Simulation summary

compound & symmetry & case & method & enthalpy relative to the P42/mmc structure [meV/atom] \\
\hline
titanium monofluoride & #186 & at 10 GPa & MACE-MPA-0 (machine-learned potential) & -5.300 \\